{"compound": "RuAgCo", "space_group": "#156", "method": "PET-OMat-S (machine-learned potential)", "bulk modulus [GPa]": 157}